Simulation summary

Crystal; System; Method; Remark; C_Q(¹⁷O) [MHz]
a-InGaZnO4 (low density, 5.53 g/cc); "O atom (bonded to 2 In, 1 Ga and 1 Zn; 3.48 Å from the defect) at an O vacancy holding one H (charge +1; as H on metal; the missing O was bonded to 3 In and 1 Ga; nearest metals Ga at 1.9 Å, In at 2.3 Å, In at 2.4 Å, In at 2.5 Å and In at 3.0 Å)"; HSE06 on r²SCAN geometries; "such values missed their lab check; a learned potential made the glass"; 2.92